| Formula | Space group | System | Method | Remark | Result |
|---|---|---|---|---|---|
| Ti2CuZnSi4 | P-4m2 | +1.2% biaxial strain parallel to (110) | PBEsol | - | near-Fermi-level density of states (DOS, window half-width ≈ 0.2 eV) 0.201 states/eV per atom; strain energy per atom 3.680 meV/atom; average in-plane normal stress (+ tensile, − compressive) 3.645 GPa |
| BiVTe4 | P-6m2 | - | LDA | - | near-Fermi-level density of states (DOS, window half-width ≈ 0.2 eV) 0.621 states/eV per atom; spin polarization P close to the Fermi level -26.03 %; maximum site-projected spin moment 0.989 μ_B |
| TiCrC2 | R-3m | -3.6% [0001] uniaxial strain, lateral dimensions fixed | PBEsol | - | near-Fermi-level density of states (DOS, window half-width ≈ 0.2 eV) 0.527 states/eV per atom; mean Fermi velocity ⟨vF⟩ 2.864 10⁵ m/s; strain energy per atom 21.88 meV/atom; uniaxial stress σ (positive in tension) -22.13 GPa |
| Bi2TiAlO6 | Fm-3m | - | PBEsol | doubtful | near-Fermi-level density of states (DOS, window half-width ≈ 0.2 eV) 0.327 states/eV per atom |